Calculated properties

Calculations on the reaction HfCp(NMe2)3 → Hf(C5H5)(NMe2)2* + NMe2* (HfCp(NMe2)3 = (cyclopentadienyl)tris(dimethylamido)hafnium) at a full inhibitor layer of butanal (bound by butanal → C4H7O* + ½ H2; 4.0 per nm²) on bare W(110) (1.48 nm² cell, gas at 10 Pa) with transition-state theory on optB88-vdW//r2SCAN+rVV10 (remark: not checked against measurements; from a constrained structure, not a true saddle; the final products' energy is unknown; the inhibitors move aside, over an unknown barrier; with estimated vibrations) yield a log10 of the site-normalised net rate (s⁻¹) at 150 °C, parallel reactions not considered of -41.2, a log10 of the site-normalised net rate (s⁻¹) at 250 °C, parallel reactions not considered of -34.7 and a log10 of the site-normalised net rate (s⁻¹) at 350 °C, parallel reactions not considered of -30.3.